Simulation summary

Task: estimate the LAK on r2SCAN geometries result for an O atom (bonded to 3 In and 1 Ga; 2.70 Å from the defect) at an O vacancy (charge +2; the missing O was bonded to 3 In; nearest metals In at 2.2 Å, In at 2.3 Å, In at 2.6 Å, Ga at 3.3 Å and Zn at 3.7 Å) in amorphous InGaZnO4 of low density (4.75 g/cm³) (remark: such values missed their lab check; a learned potential made the glass; includes a lasting rearrangement of the glass).
Answer: ¹⁷O C_Q -1.87 MHz